* ordered Mg0.5Zn0.5Pd2 in No. 12: r²SCAN E_f -0.50 eV/atom
* Sc3Se in No. 82: r²SCAN E_f -0.83 eV/atom
* AuSbS2 in R-3m: r2SCAN+rVV10 E_f -0.08 eV/atom
* Bi2CuTiS5 in No. 36: r2SCAN+rVV10 E_f -0.69 eV/atom
* MgRu2Ge in No. 63: r²SCAN E_f -0.17 eV/atom
* Mn2N in No. 136: r²SCAN E_f -0.49 eV/atom
* Sc2Pt7Al12 in P-6: r²SCAN E_f -0.97 eV/atom
* K2Ca2(SO4)3 in P213: r²SCAN E_f -2.25 eV/atom
* Sr2Pt2In3Sn in No. 8: r²SCAN E_f -0.80 eV/atom
* Rb4US5 in No. 79: r2SCAN+rVV10 E_f -1.44 eV/atom
* Hf6NbIn5 in No. 65: r²SCAN E_f -0.21 eV/atom
* C5H8N2 in No. 14: r2SCAN+rVV10 E_f -0.09 eV/atom
* YCoGe2 in No. 63: r²SCAN E_f -0.61 eV/atom
* Zr3InN in No. 63: r²SCAN E_f -1.06 eV/atom
* PdCu4Si in No. 12: r²SCAN E_f -0.14 eV/atom
* IrSi3P3 in No. 4: r²SCAN E_f -0.50 eV/atom
* NiIrCl6 in P-31c: r2SCAN+U+rVV10 E_f -0.77 eV/atom
* BaZn2F6 in No. 12: r²SCAN E_f -3.09 eV/atom
* NbNiSi in No. 62: r²SCAN E_f -0.76 eV/atom
* La2MnPt7P3 in No. 119: r²SCAN E_f -1.08 eV/atom
* CaMg14NiO16 in P4/mmm: r2SCAN+U E_f -2.92 eV/atom
* La4GeSbN in Cmcm: r2SCAN+rVV10 E_f -1.18 eV/atom
* Ba2AuGa4Al3 in P-4m2: r²SCAN E_f -0.46 eV/atom
* Cs3Sn2Br3Cl4 in Immm: r2SCAN+rVV10 E_f -1.65 eV/atom